compound & symmetry & case & functional & density of states within about 0.4 eV of the Fermi level [states/eV per atom] \\
\hline
HfZrNbN$_2$ & R3m & - & SG4 & 0.367 \\
Hf$_2$Zr$_5$C$_7$ & R-3m & neutral $\mathrm{Va_{Hf}}$ defect, calculated in a cell of 42 atoms & PBEsol & 0.273 \\